Relaxed structures from a DFT study of Hf on Ge's site at the 90° Shockley partial in Ge (Fd-3m)

They can include metastable forms and reference structures, such as a clean host or a free molecule. Learned potentials proposed many of the starting structures, and made any amorphous part.

The defect in the dipole's cell (Ge575Hf), relaxed in r2SCAN:
576
Lattice="19.6782 -19.7375 0.0104 21.9969 19.7375 -0.0297 0 0 16.0607" pbc="T T T"
Ge 20.496 -16.857 0.007
Ge 22.778 -16.015 0.008
Ge 22.69 -13.556 0.006
Ge 18.027 -12.76 0.005
Ge 24.97 -12.687 0.005
Ge 11 -10.3 0.01
Ge 18.008 -10.287 0.004
Ge 24.95 -10.243 0.004
Ge 20.335 -9.459 0.005
Ge 20.377 -6.994 0.007
Ge 27.284 -6.976 0
Ge 15.732 -6.165 0
Ge 22.705 -6.163 0.005
Ge 29.593 -6.169 0.023
Ge 8.612 -6.141 0.005
Ge 36.368 -3.865 0.013
Ge 15.839 -3.694 0.002
Ge 22.821 -3.701 0.007
Ge 29.651 -3.716 0.031
Ge 3.831 -2.873 0.015
Ge 18.213 -2.884 0.003
Ge 25.156 -2.867 0
Ge 18.528 -0.431 0.011
Ge 1.128 0.414 0.023
Ge 20.864 0.412 -0.007
Ge 35.445 2.757 -0.019
Ge 21.146 2.865 0.003
Ge 14.353 3.018 0.017
Ge 30.55 3.631 0.027
Ge 23.489 3.702 0.003
Ge 16.656 3.761 0.005
Ge 30.611 6.12 0.026
Ge 16.716 6.197 0.008
Ge 23.6 6.163 -0.001
Ge 32.965 6.927 -0.003
Ge 19.024 6.995 0
Ge 25.939 6.982 0.002
Ge 19.049 9.44 0.002
Ge 12.155 9.46 -0.011
Ge 25.975 9.451 -0.004
Ge 14.456 10.25 0.026
Ge 21.35 10.275 -0.008
Ge 28.306 10.274 0.006
Ge 21.319 12.732 -0.011
Ge 28.286 12.75 -0.009
Ge 16.74 13.451 -0.003
Ge 23.621 13.564 -0.015
Ge 23.528 16.023 -0.019
Ge 18.911 16.821 -0.023
Ge 3.494 -0.411 0.075
Ge 7.95 0.452 0.067
Ge 14.435 12.682 0.06
Ge 31.965 -2.942 0.167
Ge 13.926 0.64 0.276
Ge 32.489 -0.602 0.821
Ge 11.604 0.649 1.304
Ge 34.805 -0.669 1.787
Ge 11.037 3.001 1.84
Ge 12.199 -6.085 1.939
Ge 12.238 -3.578 1.872
Ge 24.345 0.408 1.95
Ge 8.711 7.072 1.937
Ge 17.012 -16.871 2.004
Ge 19.313 -16.022 2.007
Ge 19.219 -13.565 2.01
Ge 26.119 -13.523 1.997
Ge 14.487 -12.811 2.012
Ge 21.525 -12.735 2.009
Ge 14.495 -10.309 2.003
Ge 21.498 -10.277 2.009
Ge 28.375 -10.243 1.984
Ge 16.835 -9.472 2.015
Ge 30.688 -9.49 2.005
Ge 9.832 -9.437 2.021
Ge 23.803 -9.438 2.012
Ge 30.685 -7.07 2.015
Ge 16.877 -6.99 2.019
Ge 23.838 -6.986 2.013
Ge 9.845 -6.926 2.007
Ge 19.224 -6.175 2.017
Ge 26.149 -6.164 2.008
Ge 5.036 -3.681 2.028
Ge 19.336 -3.707 2.021
Ge 26.249 -3.711 2.011
Ge 35.235 -3.061 2.016
Ge 21.688 -2.878 2.011
Ge 28.563 -2.906 2.048
Ge 7.359 -2.823 2.039
Ge 14.684 -2.819 1.987
Ge 21.974 -0.423 1.996
Ge 28.802 -0.443 1.99
Ge 17.496 0.419 2.041
Ge 39.345 0.404 1.965
Ge 4.258 2.889 2.008
Ge 17.713 2.876 2.017
Ge 24.64 2.863 2.003
Ge 34.122 3.502 2.002
Ge 20.036 3.697 2.013
Ge 27.023 3.659 2.003
Ge 6.503 3.773 1.976
Ge 13.265 3.897 1.998
Ge 34.141 6.035 1.988
Ge 27.109 6.139 2.002
Ge 20.142 6.153 2.008
Ge 13.292 6.303 2.012
Ge 29.464 6.948 2.046
Ge 15.603 7.03 2.016
Ge 22.459 6.992 2.006
Ge 29.494 9.446 2.015
Ge 15.608 9.457 2.029
Ge 22.497 9.453 2.003
Ge 17.908 10.255 2.014
Ge 24.816 10.284 2
Ge 17.878 12.692 2.019
Ge 24.796 12.75 1.996
Ge 20.155 13.549 1.996
Ge 27.114 13.589 1.998
Ge 20.062 16.002 1.99
Ge 22.337 16.845 1.986
Ge 22.005 19.304 1.984
Ge 32.974 -6.284 2.107
Ge 15.181 -0.387 2.085
Ge 4.669 0.439 2.08
Ge 31.656 2.752 2.098
Ge 32.961 -3.86 2.175
Ge 7.085 -0.352 2.192
Ge 31.081 0.344 2.517
Ge 11.744 -0.357 3.607
Ge 35.79 0.345 3.847
Ge 11.135 -2.765 3.907
Ge 38.189 -0.45 3.937
Ge 9.881 3.858 3.86
Ge 9.867 6.282 3.921
Ge 20.495 -16.853 4.017
Ge 22.777 -16.009 4.022
Ge 15.718 -13.589 4.014
Ge 22.682 -13.559 4.018
Ge 18.039 -12.754 4.017
Ge 24.97 -12.726 4.014
Ge 11.003 -10.307 4.021
Ge 18.018 -10.287 4.017
Ge 24.936 -10.282 4.015
Ge 20.341 -9.462 4.018
Ge 27.23 -9.461 4
Ge 13.332 -9.434 4.003
Ge 20.38 -7 4.019
Ge 27.238 -7.033 4.015
Ge 13.353 -6.927 3.981
Ge 29.548 -6.299 4.02
Ge 22.701 -6.167 4.019
Ge 8.684 -6.053 4.026
Ge 15.717 -6.135 4.024
Ge 29.575 -3.892 4.038
Ge 36.348 -3.795 4.05
Ge 15.795 -3.652 4.034
Ge 22.811 -3.71 4.017
Ge 8.675 -3.531 4.019
Ge 3.802 -2.879 4.023
Ge 18.192 -2.868 4.031
Ge 25.133 -2.884 4.015
Ge 3.471 -0.417 4.024
Ge 25.349 -0.426 4.001
Ge 1.14 0.424 3.994
Ge 20.879 0.409 4.04
Ge 27.66 0.382 3.967
Ge 28.146 2.818 4.041
Ge 35.474 2.813 3.972
Ge 14.287 2.907 3.982
Ge 21.157 2.863 4.017
Ge 7.615 3.02 4.011
Ge 16.599 3.706 4.019
Ge 23.5 3.699 4.009
Ge 37.794 3.68 3.978
Ge 16.692 6.159 4.022
Ge 23.612 6.166 4.008
Ge 32.986 6.919 4.007
Ge 19.005 6.968 4.014
Ge 25.952 6.989 4.005
Ge 12.155 7.074 4.017
Ge 19.039 9.416 4.014
Ge 12.149 9.493 4.025
Ge 25.995 9.468 4.002
Ge 14.465 10.242 4.045
Ge 21.337 10.266 4.009
Ge 28.331 10.312 4.011
Ge 21.309 12.724 4.004
Ge 28.336 12.805 4.001
Ge 16.726 13.503 4.028
Ge 23.609 13.556 4
Ge 23.509 16.013 3.993
Ge 18.908 16.836 3.997
Ge 18.506 -0.415 4.089
Ge 14.038 0.444 4.065
Ge 30.586 3.589 4.14
Ge 30.627 6.092 4.075
Ge 14.45 12.664 4.082
Ge 31.805 -2.996 4.201
Ge 8.052 0.633 4.294
Ge 31.216 -0.656 4.796
Ge 10.36 0.643 5.338
Ge 28.9 -0.641 5.793
Ge 39.366 0.406 5.932
Ge 10.915 2.986 5.869
Ge 17.009 -16.87 6.021
Ge 19.31 -16.03 6.028
Ge 19.216 -13.57 6.029
Ge 26.116 -13.507 6.037
Ge 14.545 -12.745 6.022
Ge 21.521 -12.743 6.029
Ge 14.524 -10.266 6.009
Ge 21.49 -10.286 6.03
Ge 28.382 -10.254 6.004
Ge 23.794 -9.457 6.024
Ge 30.682 -9.457 6.042
Ge 9.834 -9.444 6.032
Ge 16.858 -9.45 6.023
Ge 16.894 -6.98 6.021
Ge 23.819 -7.01 6.029
Ge 9.845 -6.938 6.029
Ge 19.237 -6.169 6.026
Ge 26.124 -6.204 6.024
Ge 12.195 -6.093 6.006
Ge 26.185 -3.768 6.032
Ge 5.018 -3.698 6.018
Ge 19.351 -3.708 6.027
Ge 12.226 -3.589 5.982
Ge 28.486 -3.024 6.024
Ge 21.7 -2.877 6.029
Ge 35.176 -2.934 6.026
Ge 7.322 -2.818 6.013
Ge 34.893 -0.464 5.953
Ge 21.992 -0.425 6.044
Ge 24.324 0.422 6.032
Ge 4.259 2.902 6.021
Ge 17.697 2.868 6.029
Ge 24.624 2.876 6.025
Ge 13.226 3.743 5.999
Ge 20.027 3.686 6.02
Ge 26.993 3.692 6.023
Ge 34.303 3.661 6.018
Ge 6.511 3.796 6.038
Ge 20.138 6.144 6.018
Ge 34.222 6.138 6.008
Ge 13.26 6.19 6.009
Ge 27.098 6.162 6.02
Ge 15.569 6.986 6.031
Ge 22.456 6.982 6.013
Ge 29.451 6.977 6.045
Ge 8.726 7.05 5.957
Ge 15.592 9.425 6.048
Ge 22.496 9.444 6.011
Ge 29.489 9.464 6.022
Ge 17.897 10.231 6.019
Ge 24.814 10.273 6.008
Ge 17.878 12.671 6.015
Ge 24.79 12.739 6.002
Ge 20.153 13.547 6.009
Ge 27.104 13.578 6.001
Ge 20.069 16.005 6.004
Ge 22.346 16.85 6.002
Ge 22.049 19.317 5.974
Ge 30.68 -7.036 6.053
Ge 32.981 -6.267 6.096
Ge 14.639 -2.818 6.067
Ge 6.805 -0.38 6.12
Ge 4.501 0.436 6.056
Ge 17.326 0.423 6.1
Ge 31.977 2.804 6.125
Ge 32.956 -3.844 6.159
Ge 14.898 -0.35 6.205
Ge 32.623 0.395 6.465
Ge 10.228 -0.387 7.616
Ge 10.856 -2.8 7.912
Ge 27.955 0.352 7.894
Ge 36.051 0.372 7.914
Ge 9.882 3.845 7.911
Ge 20.496 -16.855 8.039
Ge 22.778 -16.015 8.039
Ge 15.728 -13.57 8.036
Ge 22.689 -13.557 8.038
Ge 18.046 -12.739 8.039
Ge 24.969 -12.689 8.037
Ge 11.005 -10.298 8.042
Ge 18.02 -10.271 8.037
Ge 24.947 -10.246 8.036
Ge 13.343 -9.456 8.02
Ge 20.343 -9.45 8.038
Ge 27.25 -9.426 8.013
Ge 13.38 -6.967 7.998
Ge 20.38 -6.987 8.041
Ge 27.276 -6.985 8.032
Ge 15.736 -6.162 8.032
Ge 22.706 -6.162 8.039
Ge 8.613 -6.14 8.033
Ge 36.338 -3.815 7.999
Ge 8.532 -3.664 8.023
Ge 15.841 -3.692 8.034
Ge 22.817 -3.7 8.043
Ge 3.835 -2.871 8.043
Ge 18.216 -2.883 8.036
Ge 25.15 -2.873 8.04
Ge 18.53 -0.43 8.047
Ge 25.532 -0.428 7.979
Ge 38.353 -0.445 7.967
Ge 1.143 0.418 8.049
Ge 20.868 0.41 8.033
Ge 28.196 2.823 7.987
Ge 35.514 2.809 8.029
Ge 7.665 2.921 8.022
Ge 21.141 2.864 8.031
Ge 14.351 3.017 8.047
Ge 23.48 3.703 8.026
Ge 37.815 3.699 8.016
Ge 16.654 3.759 8.035
Ge 30.636 6.102 8.031
Ge 16.715 6.195 8.038
Ge 23.597 6.164 8.025
Ge 9.859 6.268 7.967
Ge 32.99 6.932 8.014
Ge 12.158 7.041 8.012
Ge 19.024 6.989 8.026
Ge 25.933 6.987 8.022
Ge 19.052 9.431 8.023
Ge 12.155 9.464 8.023
Ge 25.974 9.455 8.02
Ge 21.35 10.275 8.019
Ge 28.301 10.29 8.02
Ge 21.322 12.731 8.014
Ge 28.284 12.761 8.012
Ge 16.729 13.489 8.008
Ge 23.623 13.565 8.012
Ge 23.534 16.024 8.007
Ge 18.905 16.825 8.005
Ge 29.584 -6.181 8.058
Ge 29.624 -3.733 8.072
Ge 3.504 -0.409 8.103
Ge 7.948 0.453 8.097
Ge 30.607 3.599 8.051
Ge 14.457 10.254 8.057
Ge 14.436 12.686 8.093
Ge 31.938 -2.974 8.207
Ge 13.925 0.638 8.306
Ge 32.502 -0.628 8.743
Ge 11.603 0.649 9.334
Ge 34.826 -0.661 9.741
Ge 12.238 -3.576 9.903
Ge 11.036 3.001 9.87
Ge 17.034 -16.865 10.041
Ge 19.328 -16.017 10.049
Ge 19.226 -13.56 10.045
Ge 26.12 -13.52 10.029
Ge 14.493 -12.801 10.041
Ge 21.53 -12.73 10.044
Ge 14.498 -10.302 10.036
Ge 21.503 -10.273 10.042
Ge 28.377 -10.239 10.017
Ge 16.838 -9.467 10.047
Ge 30.689 -9.482 10.04
Ge 9.833 -9.433 10.047
Ge 23.807 -9.434 10.045
Ge 23.844 -6.982 10.046
Ge 9.845 -6.924 10.037
Ge 26.155 -6.157 10.042
Ge 12.2 -6.082 9.97
Ge 26.26 -3.704 10.048
Ge 35.236 -3.054 10.025
Ge 21.69 -2.876 10.05
Ge 14.683 -2.819 10.018
Ge 21.989 -0.422 10.036
Ge 28.851 -0.435 10.027
Ge 24.367 0.408 9.995
Ge 39.394 0.412 9.986
Ge 4.259 2.89 10.04
Ge 17.713 2.876 10.047
Ge 24.634 2.866 10.017
Ge 34.149 3.513 10.027
Ge 20.035 3.697 10.043
Ge 27.011 3.665 9.999
Ge 6.503 3.774 10.008
Ge 13.265 3.896 10.028
Ge 34.152 6.039 10.017
Ge 27.106 6.147 10.015
Ge 20.141 6.153 10.037
Ge 13.292 6.302 10.042
Ge 15.603 7.029 10.046
Ge 22.458 6.992 10.033
Ge 29.454 6.983 10.022
Ge 8.712 7.075 9.97
Ge 22.497 9.453 10.031
Ge 29.488 9.469 10.018
Ge 17.911 10.248 10.027
Ge 24.816 10.285 10.027
Ge 17.884 12.682 10.013
Ge 24.796 12.75 10.024
Ge 20.161 13.542 10.021
Ge 27.115 13.589 10.026
Ge 20.071 15.993 10.005
Ge 22.343 16.843 10.01
Ge 22.036 19.305 10.014
Ge 30.689 -7.06 10.053
Ge 16.879 -6.986 10.052
Ge 32.978 -6.272 10.139
Ge 19.226 -6.171 10.05
Ge 5.036 -3.682 10.058
Ge 19.338 -3.704 10.056
Ge 28.575 -2.894 10.093
Ge 7.359 -2.823 10.069
Ge 15.18 -0.387 10.117
Ge 4.671 0.439 10.113
Ge 17.494 0.419 10.073
Ge 31.681 2.771 10.121
Ge 15.609 9.456 10.058
Ge 32.961 -3.848 10.224
Ge 7.086 -0.352 10.223
Ge 31.146 0.359 10.508
Ge 11.741 -0.357 11.638
Ge 35.811 0.282 11.836
Ge 11.133 -2.765 11.938
Ge 38.218 -0.462 11.927
Ge 9.881 3.857 11.891
Ge 15.706 -13.605 12.042
Ge 24.977 -12.716 12.047
Ge 18.015 -10.292 12.049
Ge 24.948 -10.268 12.047
Ge 20.34 -9.463 12.05
Ge 13.328 -9.433 12.033
Ge 27.243 -9.439 12.033
Ge 27.264 -7.004 12.047
Ge 13.352 -6.926 12.013
Ge 36.391 -3.863 12.014
Ge 8.673 -3.531 12.05
Ge 25.411 -0.417 12.04
Ge 1.149 0.423 12.032
Ge 27.746 0.392 12.023
Ge 28.107 2.85 12.04
Ge 35.455 2.761 12.009
Ge 14.288 2.907 12.012
Ge 21.159 2.866 12.047
Ge 7.616 3.019 12.042
Ge 16.6 3.707 12.05
Ge 23.504 3.699 12.034
Ge 30.48 3.724 12.043
Ge 37.778 3.66 12.01
Ge 23.612 6.166 12.035
Ge 9.867 6.28 11.952
Ge 32.97 6.921 12.021
Ge 19.005 6.971 12.043
Ge 25.953 6.99 12.027
Ge 12.155 7.072 12.047
Ge 19.039 9.42 12.039
Ge 25.995 9.468 12.03
Ge 21.339 10.263 12.039
Ge 28.331 10.308 12.035
Ge 21.311 12.72 12.032
Ge 28.335 12.802 12.03
Ge 16.744 13.453 12.029
Ge 23.61 13.553 12.03
Ge 23.509 16.01 12.022
Ge 18.927 16.824 12.012
Ge 20.507 -16.852 12.054
Ge 22.786 -16.005 12.058
Ge 22.688 -13.553 12.051
Ge 18.031 -12.761 12.05
Ge 11 -10.304 12.053
Ge 20.383 -6.999 12.052
Ge 22.707 -6.162 12.052
Ge 29.575 -6.245 12.056
Ge 8.682 -6.053 12.056
Ge 15.715 -6.135 12.056
Ge 29.646 -3.824 12.08
Ge 15.794 -3.652 12.066
Ge 22.823 -3.704 12.052
Ge 3.803 -2.883 12.055
Ge 18.19 -2.868 12.063
Ge 25.15 -2.872 12.051
Ge 3.477 -0.42 12.061
Ge 18.506 -0.414 12.121
Ge 14.035 0.444 12.095
Ge 20.881 0.411 12.072
Ge 16.693 6.16 12.052
Ge 30.588 6.181 12.055
Ge 12.15 9.491 12.055
Ge 14.464 10.241 12.074
Ge 14.45 12.663 12.111
Ge 31.865 -2.86 12.23
Ge 8.05 0.631 12.327
Ge 31.573 -0.417 12.882
Ge 10.358 0.642 13.37
Ge 34.931 -0.771 13.848
Ge 29.103 -0.545 13.839
Ge 39.353 0.395 13.944
Ge 10.916 2.984 13.899
Ge 17.007 -16.883 14.038
Ge 14.505 -12.789 14.046
Ge 14.502 -10.295 14.038
Ge 28.383 -10.254 14.033
Ge 12.192 -6.093 14.037
Ge 12.224 -3.589 14.013
Ge 35.261 -3.145 14.035
Ge 7.319 -2.82 14.046
Ge 31.619 2.809 13.997
Ge 34.161 3.587 14.009
Ge 13.227 3.742 14.029
Ge 34.158 6.097 14.043
Ge 13.261 6.188 14.038
Ge 27.091 6.168 14.05
Ge 22.461 6.981 14.046
Ge 8.726 7.051 13.987
Ge 22.496 9.443 14.044
Ge 24.816 10.269 14.041
Ge 17.882 12.662 14.044
Ge 24.789 12.735 14.035
Ge 20.155 13.542 14.04
Ge 27.105 13.568 14.036
Ge 20.07 15.999 14.031
Ge 22.346 16.847 14.032
Ge 22.042 19.313 14.005
Ge 19.31 -16.032 14.06
Ge 19.215 -13.572 14.059
Ge 26.118 -13.507 14.068
Ge 21.522 -12.739 14.06
Ge 21.496 -10.28 14.06
Ge 16.842 -9.469 14.052
Ge 30.681 -9.459 14.07
Ge 9.829 -9.444 14.062
Ge 23.803 -9.443 14.054
Ge 16.886 -6.993 14.051
Ge 23.84 -6.991 14.058
Ge 30.68 -7.038 14.081
Ge 9.843 -6.937 14.06
Ge 32.975 -6.266 14.126
Ge 19.231 -6.176 14.056
Ge 26.15 -6.167 14.053
Ge 5.017 -3.705 14.052
Ge 19.349 -3.712 14.057
Ge 26.244 -3.721 14.059
Ge 21.699 -2.877 14.058
Ge 28.555 -2.931 14.05
Ge 14.637 -2.818 14.098
Ge 22 -0.425 14.069
Ge 4.5 0.435 14.092
Ge 17.323 0.424 14.129
Ge 24.338 0.421 14.054
Ge 4.264 2.902 14.054
Ge 17.7 2.869 14.06
Ge 24.621 2.877 14.054
Ge 20.032 3.691 14.051
Ge 26.984 3.701 14.052
Ge 6.514 3.796 14.07
Ge 20.139 6.151 14.051
Ge 15.569 6.985 14.061
Ge 29.44 6.985 14.078
Ge 15.592 9.424 14.077
Ge 29.483 9.468 14.056
Ge 17.9 10.225 14.05
Ge 32.962 -3.842 14.168
Ge 6.804 -0.382 14.155
Ge 14.896 -0.349 14.234
Hf 33.159 0.848 14.752
Ge 10.229 -0.388 15.648
Ge 10.855 -2.801 15.944
Ge 35.974 0.275 15.915
Ge 27.968 0.36 15.901
Ge 9.884 3.844 15.941
Ge 13.337 -9.463 16.049
Ge 27.253 -9.419 16.041
Ge 13.377 -6.972 16.027
Ge 25.538 -0.423 16.006
Ge 38.327 -0.448 15.979
Ge 28.162 2.831 16.033
Ge 37.783 3.661 16.021
Ge 9.859 6.266 15.996
Ge 12.158 7.038 16.04
Ge 15.697 -13.599 16.059
Ge 8.531 -3.665 16.054
Ge 7.667 2.92 16.053
